Crystal & Symmetry & Case & Functional & Remark & Surface energy [J/m²] & lab value \\
\hline
Bi$_{2}$MnCa(100) slab & P4/nmm, No. 129 & film 9.1 angstroms in thickness & r2SCAN & not the ground state; doubtful: it includes the strain energy of another functional's geometry & 0.64 & - \\
TiZrGe$_{2}$Si$_{2}$(100) slab & C2, No. 5 & film 8.7 angstroms in thickness & MACE-MPA-0 (machine-learned potential) & - & 1.44 & - \\
Ir$_{2}$LaAs$_{2}$(110) slab & P4/nmm, No. 129 & film 8.7 angstroms in thickness & PBE & - & 0.92 & - \\
FeLiAs(100) slab & P4/nmm, No. 129 & film 3.8 angstroms in thickness & revPBE & doubtful: it includes the strain energy of another functional's geometry & 0.93 & - \\
GaInN$_{2}$(11-20) slab & P3m1, No. 156 & film 10.1 angstroms in thickness & PBE+D3(BJ) & doubtful: it includes the strain energy of another functional's geometry & 1.64 & - \\
AlB2-type MgB2 & P6/mmm & (11-20) surface, 6.2 Å film & PBEsol & doubtful: it includes the strain energy of another functional's geometry & 2.53 & - \\
CrNbN(100) slab & P4/nmm, No. 129 & film 7.6 angstroms in thickness & RPBE & doubtful: it includes the strain energy of another functional's geometry & 3.00 & - \\
Co3Al8 & C2/m & (100) surface, 4.0 Å film & r2SCAN & doubtful: it includes the strain energy of another functional's geometry & 1.79 & - \\
rock-salt TaC(001) slab & Fm-3m, No. 225 & film 11.2 angstroms in thickness & SCAN & doubtful: it includes the strain energy of another functional's geometry & 1.70 & TaC (phase not stated): mean surface energy = 1.29 J/m² (1373 K) \\
Al$_{3}$Co(11-20) slab & R-3m, No. 166 & film 4.2 angstroms in thickness & LDA & doubtful: it includes the strain energy of another functional's geometry & 1.80 & - \\
LaNaO$_{2}$(11-20) slab & R-3m, No. 166 & film 7.3 angstroms in thickness & PBE+D3 & doubtful: it includes the strain energy of another functional's geometry & 1.32 & - \\
Mo3TlTe3 & P63/m & (0001) surface, 9.1 Å film & PBEsol & - & 0.91 & - \\
TiWO$_{4}$(100) slab & I-4m2, No. 119 & film 3.9 angstroms in thickness & PBEsol+U & doubtful: it includes the strain energy of another functional's geometry & 0.97 & - \\
rock-salt HfN(001) slab & Fm-3m, No. 225 & film 11.3 angstroms in thickness & PBE & - & 1.47 & - \\
Nb$_{2}$TaCN$_{2}$(010) slab & Immm, No. 71 & film 8.8 angstroms in thickness & PBE & doubtful: it includes the strain energy of another functional's geometry & 1.04 & - \\
C54 TiSi$_{2}$(010) slab & - & film 12.3 angstroms in thickness & MACE-MPA-0 (machine-learned potential) & - & 2.00 & - \\
Ni$_{2}$PAs(010) slab & C2/m, No. 12 & film 5.2 angstroms in thickness & RPBE & doubtful: it includes the strain energy of another functional's geometry & 1.07 & - \\
Al$_{2}$GaSb$_{3}$(11-20) slab & P3m1, No. 156 & film 6.6 angstroms in thickness & MACE-MPA-0+D3(BJ) (machine-learned potential) & - & 0.68 & - \\
Mo$_{3}$TaTi$_{2}$(010) slab & Cmmm, No. 65 & film 9.2 angstroms in thickness & PET-OMAD-S (machine-learned potential) & - & 2.36 & - \\
marcasite-type RuTe2 & Pnnm & (100) surface, 5.3 Å film & PET-OMAD-S (machine-learned potential) & - & 1.52 & - \\
MoP & P-6m2 & (11-20) surface, 6.5 Å film & LDA & doubtful: it includes the strain energy of another functional's geometry & 2.83 & - \\
InGaAlP3 & P3m1 & (11-20) surface, 4.0 Å film & r2SCAN & doubtful: it includes the strain energy of another functional's geometry & 0.67 & - \\
Pd(111) slab & - & film 4.5 angstroms in thickness & PET-OMat-S (machine-learned potential) & - & 1.32 & Pd (fcc, Fm-3m): mean surface energy = 2.1 J/m² \\
MoWTa(010) slab & Fmm2, No. 42 & film 4.5 angstroms in thickness & PBEsol & - & 3.08 & - \\
TiSiO$_{4}$(010) slab & Cmmm, No. 65 & film 9.5 angstroms in thickness & MACE-MPA-0+D3(BJ) (machine-learned potential) & - & 1.35 & - \\
CuAgCo(110) slab & I4mm, No. 107 & film 3.7 angstroms in thickness & MACE-MPA-0 (machine-learned potential) & - & 1.16 & - \\
AgAl3 & C2/m & (010) surface, 5.9 Å film & EAM (force field) & - & 1.09 & - \\
AuHf$_{2}$(110) slab & I4/mmm, No. 139 & film 6.8 angstroms in thickness & WC & doubtful: it includes the strain energy of another functional's geometry & 2.12 & - \\
SnGe(10-10) slab & P6$_{3}$/mmc, No. 194 & film 14.2 angstroms in thickness & r2SCAN & doubtful: it includes the strain energy of another functional's geometry & 0.48 & - \\
Ag2CuSn & Pmn21 & (100) surface, 9.2 Å film & PBEsol & - & 0.81 & - \\
GeSc$_{2}$Se$_{2}$Te$_{2}$(010) slab & Imm2, No. 44 & film 8.7 angstroms in thickness & PET-MAD-S 1.6 (machine-learned potential) & - & 0.29 & - \\
Y2CO & R-3m & (10-10) surface, 4.0 Å film & MACE-MPA-0 (machine-learned potential) & - & 1.42 & - \\